DFT results

| Crystal | Symmetry | Case | Method | Remark | Result |
|---|---|---|---|---|---|
| InGaAl2P2Sb2 | Cm | - | GGA-PBEsol | - | volume 25.6 Å3/atom |
| tetragonal Sc5RuPd4 | P4/mmm, no. 123 | - | BEEF-vdW | doubtful: it includes the strain energy of another functional's geometry | E_form -0.83 eV per atom |
| hexagonal BaPd3Ga2 | P6/mmm, no. 191 | Zn substitutional on Pd, 1 of 18 replaced | GGA-PBEsol | - | substitution energy 1.45 eV |
| tetragonal NaAgIn2Te4 | I-42m, no. 121 | (100) face, 6.4-Å-thick slab | r2SCAN+rVV10 | - | electron affinity χ 4.00 eV |
| La5ZrZn6Sn6 | P31m | close pair | r2SCAN+SOC | - | DOS near E_F (about ±0.4 eV) 0.345 states/eV per atom |
| rhombohedral LaAuSTe | R-3m, no. 166 | - | optB86b-vdW | - | DOS near E_F (about ±0.2 eV) 0.029 states/eV per atom |
| orthorhombic Co2NiPt2 | Amm2, no. 38 | - | r2SCAN meta-GGA | - | bulk modulus 228 GPa |
| tetragonal K2CuBrCl6 | I4/mmm, no. 139 | - | GGA-PBEsol | doubtful | directionally averaged hole effective mass (harmonic mean) 0.402 m₀ |
| hexagonal Co3Si | P63/mmc, no. 194 | Li substitutional on Co, 1 of 18 replaced | HSE06 hybrid DFT | - | substitution energy -0.42 eV |
| trigonal Co2NiSi3 | P-3m1, no. 164 | (11-20) face, 7.8-Å-thick slab | DFT-LDA | - | DOS near E_F (about ±0.2 eV) 0.668 states/eV per atom |
| monoclinic AuAg4CuSn4 | Pm, no. 6 | Pb substitutional on Sn (next to 4 Ag, 1 Au, 2 Cu and 3 Sn), doped with 25% lead | TPSS | - | DOS near E_F (about ±0.4 eV) 0.353 states/eV per atom |
| AcFBrI | - | sheet | SOGGA | doubtful | electron affinity χ 3.04 eV |
| monoclinic SrZnSn2 | P21/m, no. 11 | - | r2SCAN+SOC | - | theoretical bandgap 0.00 eV |
| rhombohedral InGeTe3 | R-3, no. 148 | sheet, 1-layer | rVV10 | - | energy of cleavage 0.37 J/m2 |
| monoclinic chromium thiophosphate | C2/m, no. 12 | sheet, 2-layer | rev-vdW-DF2 | - | E_vac − E_VBM 5.84 eV |
| triclinic Rh2Pd13 | P-1, no. 2 | (001) face, 7.6-Å-thick slab | HISS | - | magnetization M 0.62 μB per atom |
| orthorhombic Fe2CoPt3Ni2 | Pmmm, no. 47 | neutral Ni-site vacancy (next to 4 Co, 4 Fe and 4 Pt), 32-atom simulation cell | r2SCAN meta-GGA | - | mean radial displacement of the defect's first coordination shell (positive outward) -0.013 Å; maximum displacement of a host atom from its unrelaxed position 0.050 Å |
| Hf3Zn2In | P4/mmm | - | GGA-PBEsol | - | E_form -0.20 eV per atom |
| hexagonal yttrium indium oxide | P63cm, no. 185 | W substitutional on Y (site 2 of 2), 1 of 6 replaced | TASK | doubtful | total magnetic moment per cell 2.438 μB; maximum atom-resolved spin moment 1.902 μB |
| monoclinic Ca2SnTe3 | C2/m, no. 12 | Ag substitutional on Sn, 1 of 5 replaced | r2SCAN meta-GGA | - | unit-cell parameter a 7.755 Å; cell parameter along the b axis 13.57 Å; length of lattice vector c 4.502 Å; avg. dopant–NN distance (6 neighbors) 3.149 Å; per-atom volume change ΔV/V_0 -1.731 % |
| ScGeTaO6 | P42nm | (100) surface, 7.0 Å film | HSE06 hybrid DFT | - | surface energy γ 1.08 J/m2 |
| Ba4BiTeO | Cmcm | neutral Ba vacancy (13-fold site), 28-atom cell | GGA-PBEsol | doubtful: it relaxed to a cell whose proportions differ from the given one's by over 8% | DOS near E_F (about ±0.4 eV) 0.458 states/eV per atom |
| Ba3NiO4 | R-3c | La substituting for Ba, 1 in 12 | GGA-PBEsol | - | substitution energy -1.58 eV |
| monoclinic Hg2Zn3S3Te2 | Cm, no. 8 | - | Stillinger-Weber (force field) | - | volume 25.1 Å3/atom |
| cubic strontium metasilicate | Pm-3m, no. 221 | Sc substitutional on Sr, 1 of 8 replaced | AM05 | doubtful | total magnetic moment per cell 0.480 μB; maximum atom-resolved spin moment 0.396 μB |
| monoclinic ZrSnO4 | C2/c, no. 15 | - | GGA-PBEsol | - | E_form -2.57 eV per atom |
| orthorhombic Na4LiI5 | Immm, no. 71 | neutral I-site vacancy (site 1 of 3), 50-atom simulation cell | r2SCAN+D3(BJ)-ATM | - | total magnetic moment per cell 1 μB; maximum atom-resolved spin moment 0.038 μB |
| orthorhombic iridium monoboride | Cmcm, no. 63 | (100) face, 4.0-Å-thick slab | DFT-LDA | - | work function 5.24 eV |
| orthorhombic Ti3SiC | Pnma, no. 62 | (001) face, 11.8-Å-thick slab | HISS | - | theoretical bandgap 0.00 eV |
| MgV2Rh3 | P4/mmm | (101) surface, 10.9 Å film | GGA-PBEsol | - | work function 4.27 eV |
| Ba5ZnIn2 | - | (010) film, ~7 Å thick, indexed on the ordered crystal's axes, outermost Ba replaced by Ca | GGA-PBEsol | - | work function 2.77 eV |
| Ca4FeO5 | I4/m | (100) surface, 11.0 Å film | r2SCAN meta-GGA | - | magnetization M 0.40 μB per atom |